MACE-MPA-0 (machine-learned potential) run on tetragonal AgAu3Ti4Zn8 (I4/mmm) finished: Voigt–Reuss–Hill shear modulus = 44.83 GPa, E_Hill = 118.8 GPa, ω_max(Γ) of the simulation cell = 215.5 cm^-1, Poisson's ratio (Hill) = 0.325, speed of sound (longitudinal, polycrystalline) = 4.353 km s⁻¹, S-wave velocity of the polycrystalline material = 2.215 km s⁻¹
PET-OMat-S (machine-learned potential) run on TaVB4 (P6/mmm), (11-20) surface, 4.6 Å film finished: γ_surf = 3.02 J m-2
optB88-vdW run on trigonal ordered Ta0.5Nb0.5C (P-3m1), substitutional B impurity at the C site (next to 4 Nb and 1 Ta), 1 in 16 (remark: doubtful) finished: average DOS within approximately ±0.4 eV of the Fermi level = 0.383 states/eV per atom
DFT-r2SCAN run on face-centered cubic Ag(311), 4.9 Å film finished: γ_surf = 1.05 J m-2; vs measured: Ag (Fm-3m): mean surface energy = 1.1 J/m²
DFT (LDA) run on V8Co (I4/mmm), (110) surface, 6.2 Å film finished: WF = 5.25 eV
RS-DDH run on Al2O4Zn spinel (Fd-3m), substitutional Au impurity at the Al site, 1 in 16 finished: calculated largest energy gap near the Fermi level = 3.810 eV, calculated E_gap (HOMO-LUMO) = 3.810 eV, total spin magnetic moment of the cell = 2 μ_B, maximum site-projected spin moment = 0.967 μ_B
DFT (LDA) run on trigonal ordered In0.5Ga0.5Se (P3m1), two-dimensional structure, 1 layer finished: reciprocal of the direction-averaged inverse hole effective mass = 3.115 m_0
r2SCAN+rVV10 run on rhombohedral CGeSi3 (R3m), substitutional Ga impurity at the Si site (site 3 of 6), 1 in 18 finished: average DOS within approximately ±0.4 eV of the Fermi level = 0.101 states/eV per atom
r2SCAN+SOC run on IrPt11Pd8Si10 (C2) finished: average DOS within approximately ±0.4 eV of the Fermi level = 0.351 states/eV per atom
DFT-r2SCAN run on Si6CSn4Ge (P1) finished: ΔE_mix vs. C2 Si6CGe5 and C2 Si6CSn5 = 24.90 meV atom⁻¹
r2SCAN+D3(BJ) run on tetragonal Ac2MgO4 (I4/mmm), substitutional P impurity at the O site (next to 2 Mg), 1 in 20 finished: total spin magnetic moment of the cell = 1 μ_B, maximum site-projected spin moment = 0.397 μ_B
AM05 run on tetragonal AlMn(101) (I4_1/amd), 13.2 Å film finished: calculated band gap = 0.00 eV